According to r²SCAN, Mg12ZnGa3 (P4/mmm) has a 400–700 nm absorption cross section per volume of a sphere in water in the small-particle limit of 7.6 μm²/μm³ and a 700–1350 nm absorption cross section per volume of a sphere in water in the small-particle limit of 1.8 μm²/μm³.
At the r²SCAN level, ScNiGe (Pnma) shows an average interband ε₂ between 800 and 2500 nm of 21.
According to r²SCAN, YScZn (P4/nmm) has a second-order elastic constant C11 of 95.0 GPa, a second-order elastic constant C12 of 32.2 GPa, a second-order elastic constant C13 of 48.6 GPa, a second-order elastic constant C33 of 98.2 GPa, a second-order elastic constant C44 of 27.3 GPa and a second-order elastic constant C66 of 50.6 GPa.
At the r²SCAN level, YRhPtSi2 (P4/nmm) shows an average QTAIM atomic volume of Y of 14.6 Å^3, an average QTAIM atomic volume of Rh of 19.6 Å^3, an average QTAIM atomic volume of Pt of 25.5 Å^3 and an average QTAIM atomic volume of Si of 12.0 Å^3.
At the r²SCAN+rVV10 level, Cs2LiCl3 (Cmcm) shows a mh* along c of 1.5 mₑ, a hole effective mass along [100] of 6.7 mₑ and an effective mass of holes in the b direction of 27 mₑ.
According to r²SCAN, La2Pt4Zn3In (P-4m2) has a 400–700 nm absorption cross section per volume of a sphere in water in the small-particle limit of 21 μm²/μm³ and a 700–1350 nm absorption cross section per volume of a sphere in water in the small-particle limit of 5.0 μm²/μm³.
According to r²SCAN shifted to the HSE06 gap, ScGaO3 (R-3) has a direct absorption edge (α = 1 μm⁻¹) of 6.31 eV, a calculated energy difference ΔE (absorption onset minus band gap) of 0.11 eV, a direct absorption edge (α = 10 μm⁻¹) of 6.57 eV, an optical absorption coefficient for vertical transitions at a wavelength of 589 nm of 0.00 per μm and an ideal solar cell efficiency for a 0.5 μm thick absorber with direct absorption only of 0.0 %.
According to r²SCAN, CaLaGe3 (Cmcm) has a dip position in the reflection spectrum of 570 nm and a reflectivity at the bottom of the spectral dip of 43 %.